{"formula": "LuSBr", "sg": "Pmmn", "xc": "r2SCAN+rVV10", "CB effective mass mn* within the layers [m_e]": 0.58, "me* (DOS) [m_e]": 0.78, "NC (300 K) [cm⁻³]": 1.7e+19, "spacing of the two lowest CBs [eV]": 0.59, "mh* [m_e]": 0.73, "in-plane effective mass of holes [m_e]": 0.52}
{"formula": "C5H4N2O5Pb", "sg": "P21/c", "xc": "r2SCAN+rVV10", "CB effective mass mn* within the layers [m_e]": 2.8, "me* (DOS) [m_e]": 2.4, "NC (300 K) [cm⁻³]": 9.4e+19, "spacing of the two lowest CBs [eV]": 0.00, "mh* [m_e]": 4.9, "in-plane effective mass of holes [m_e]": 4.6}
{"formula": "HgMn5Br12", "sg": "C2/m", "xc": "r2SCAN+U+rVV10", "CB effective mass mn* within the layers [m_e]": 1.6, "me* (DOS) [m_e]": 2.6, "NC (300 K) [cm⁻³]": 1e+20, "separation between the lowest conduction band and the next one of the same spin [eV]": 1.43, "energy distance to the bottom of the conduction band of opposite spin [eV]": 0.14, "mh* [m_e]": 2.6}
{"formula": "Sc2OCl2", "sg": "C2/m", "xc": "r2SCAN+rVV10", "CB effective mass mn* within the layers [m_e]": 5.0, "me* (DOS) [m_e]": 4.7, "NC (300 K) [cm⁻³]": 2.6e+20, "separation between the lowest conduction band and the next one of the same spin [eV]": 0.03, "energy distance to the bottom of the conduction band of opposite spin [eV]": 0.09, "mh* [m_e]": 2.9}